Calculated properties

Si-doped Σ7 (321)[-111] symmetric tilt grain boundary of bcc Mo, substitutional at Mo site, 2.69 solute atoms/nm² by r2SCAN + Landauer transport (remark: this method missed its lab check on pure metals' clean boundaries; the solute changed the boundary's structure; may not be converged) → specific resistance added to the clean boundary's 0.33 fΩ m², specific resistance 1.10 fΩ m², mean electron reflection probability 56.6 %, Landauer conductance per area 0.5163 ×10¹⁵ S/m²
interstitial S at the asymmetric 52.2° grain boundary (3 -4 0)/(2 -11 10) (Σ75) in fcc Cu, site ranked 57 of 62 from the most stable by a learned potential, 1.04 solute atoms per nm² by r2SCAN + Landauer transport (remark: this method missed its lab check on pure metals' clean boundaries; it moved off that site as it relaxed; may depend on the cell's size; may not be converged) → specific resistance added to the clean boundary's 0.1 fΩ m², specific resistance 0.296 fΩ m², mean electron reflection probability 25.7 %, Landauer conductance per area 0.8680 ×10¹⁵ S/m²
Cu at the (10-12)[1-210] symmetric tilt grain boundary in hcp Ru, substitutional at Ru site, 2.92 solute atoms/nm² by LAK + Landauer transport (remark: the same calculation in r2SCAN missed its lab check on pure metals' clean boundaries; may not be converged) → specific resistance added to the clean boundary's -0.008 fΩ m², specific resistance 0.542 fΩ m², mean electron reflection probability 48.6 %, Landauer conductance per area 0.8969 ×10¹⁵ S/m²
interstitial B at the Σ9(221)[1-10] STGB in CsCl-type NiAl, 1.35 solutes per nm² of boundary by PBEsol + Landauer transport (remark: the same calculation in r2SCAN missed its lab check on pure metals' clean boundaries; a lower structure may exist; may not be converged) → specific resistance added to the clean boundary's 0.12 fΩ m², specific resistance 1.18 fΩ m², mean electron reflection probability 55.6 %, Landauer conductance per area 0.4719 ×10¹⁵ S/m²
CsCl-type RuAl Σ3 (112)[1-10] symmetric tilt boundary with Mg replacing Ru, 2.29 solutes per nm² of boundary by LAK + Landauer transport (remark: the same calculation in r2SCAN missed its lab check on pure metals' clean boundaries; the solute changed the boundary's structure; may not be converged) → specific resistance added to the clean boundary's 0.532 fΩ m², specific resistance 1.23 fΩ m², mean electron reflection probability 62.7 %, Landauer conductance per area 0.5099 ×10¹⁵ S/m²